Calculated properties

Calculations on intermetallic FeCo₄Ga₃ [R3̄m, rhombohedral] with DFT-r2SCAN yield an elastic constant (C11) of 316 GPa, an elastic constant (C12) of 103 GPa, an elastic constant (C13) of 110 GPa, an elastic constant (C33) of 313 GPa, an elastic constant (C44) of 66.1 GPa and an elastic constant (C14) of -45.8 GPa.
With DFT-r2SCAN, we obtain for AgRhS2 [R-3m] a mean Bader basin volume (Ag) of 24.7 Å³, a mean Bader basin volume (Rh) of 13.8 Å³ and a mean Bader basin volume (S) of 19.4 Å³.
With DFT-r2SCAN, we obtain for lithium manganese nickel germanide (LiMnNiGe) [F4̄3m, cubic] an electrons per atom (filled shells, Ge 4p) of 3.6 and a band centre from the Fermi level (filled shells, Ge 4p) of -3.70 eV.
Calculations on chromium palladium phosphide (Cr₃PdP₄) [Pm, monoclinic] with DFT-r2SCAN yield a states at the Fermi level of 0.57 per eV per atom.